DFT results

BaSnO$_3$/KTaO$_3$ heterostructure, (001) orientation, at the in-plane lattice constant of NdScO$_3$
functional: a dielectric-dependent hybrid with spin–orbit coupling
valence-band offset (BaSnO$_3$ minus KTaO$_3$): -0.368 eV
calculated energy gap of BaSnO$_3$: 3.632 eV
calculated energy gap of KTaO$_3$: 3.717 eV

InP/MgTe$_{0.0625}$Se$_{0.9375}$ heterostructure, (110) orientation, at the in-plane lattice constant of InP
functional: HSE06 with spin–orbit coupling
valence-band offset (InP minus MgTe0.0625Se0.9375): 1.059 eV
calculated energy gap of InP: 1.384 eV
calculated energy gap of MgTe0.0625Se0.9375: 3.198 eV

In0.1875Al0.75Ga0.0625N/Al0.3125Ga0.6875N on In0.0625Al0.9375N(0001)
functional: HSE06 with spin–orbit coupling
remark: this method failed a lab check: barrier for holes
valence-band offset (In$_{0.1875}$Al$_{0.75}$Ga$_{0.0625}$N minus Al$_{0.3125}$Ga$_{0.6875}$N): -0.208 eV

Ga$_{0.4375}$Al$_{0.5625}$N/Ga$_{0.3125}$Al$_{0.6875}$N heterostructure, (0001) orientation, at the in-plane lattice constant of GaN
functional: HSE06 with spin–orbit coupling
remark: this method failed a lab check: barrier for holes
valence-band offset (Ga0.4375Al0.5625N minus Ga0.3125Al0.6875N): 0.039 eV

Ga0.5625Al0.4375N/GaN heterostructure, (0001) orientation, at the in-plane lattice constant of Ga0.5625Al0.4375N
functional: HSE06 with spin–orbit coupling
remark: this method failed a lab check: barrier for holes
valence-band offset (Ga0.5625Al0.4375N minus GaN): -0.397 eV

CaHfO$_3$/Bi$_{0.5}$La$_{0.5}$ScO$_3$ heterostructure, (001) orientation, at the in-plane lattice constant of CaZr$_{0.75}$Hf$_{0.25}$O$_3$
functional: a dielectric-dependent hybrid with spin–orbit coupling
valence-band offset (CaHfO3 minus Bi0.5La0.5ScO3): -1.288 eV
calculated energy gap of CaHfO$_3$: 6.676 eV
calculated energy gap of Bi0.5La0.5ScO3: 3.824 eV

LaGaO$_3$/BaTiO$_3$ heterostructure, (001) orientation, at the in-plane lattice constant of SrTiO$_3$
functional: a dielectric-dependent hybrid with spin–orbit coupling
valence-band offset (LaGaO$_3$ minus BaTiO$_3$): -0.325 eV
calculated energy gap of LaGaO$_3$: 5.777 eV
calculated energy gap of BaTiO$_3$: 3.203 eV

PbTiO$_3$/YLu$_{0.5}$Ga$_{0.5}$O$_3$ heterostructure, (001) orientation, at the in-plane lattice constant of LSAT
functional: a dielectric-dependent hybrid with spin–orbit coupling
valence-band offset (PbTiO3 minus YLu0.5Ga0.5O3): 1.188 eV
calculated energy gap of PbTiO$_3$: 2.300 eV
calculated energy gap of YLu0.5Ga0.5O3: 6.832 eV